First-principles data

o-phase Hf0.5Zr0.5O2(100) on an amorphous SiO2 layer, Zr atom (bonded to 1 H at 1.88 Å and 8 O at 2.11 to 2.62 Å; bonded to the added H; 4.0 Å into the orthorhombic Hf0.5Zr0.5O2 from the interface) at interstitial H (charge -1; 4.2 Å into the orthorhombic Hf0.5Zr0.5O2 from the interface) in a stack by r²SCAN ΔSCF on HSE06 geometries (remark: atoms' shifts narrowly missed their lab check; one small model of the interface; the alloy is an ordered stand-in) -> Zr 3d BE shift vs. the same atom without the defect -0.55 eV